Nb2Sn2S7Se (No. 156) was studied in r²SCAN+rVV10, where its electronic DOS in a window of about ±0.4 eV centered on the Fermi energy equals 0.464 states/eV per atom.